DFT results

EAM (force field) predicts that PdCoPt₄ [Pmmm] has a lowest optical phonon at the zone centre (negative if imaginary) of 52.82 cm⁻¹.

rev-vdW-DF2 predicts that BrI [Cmcm] (-3% biaxial (001) strain at constant perpendicular cell length) (remark: doubtful: it relaxed to a cell whose proportions differ from the given one's by over 8%) has an electron effective mass of 0.70 electron masses.